With HSE06, we obtain for Cu4SnGeS6 [No. 8] a formation energy referenced to the Imm2 phases of Cu2GeS3 and Cu2SnS3 of 1.858 meV atom⁻¹.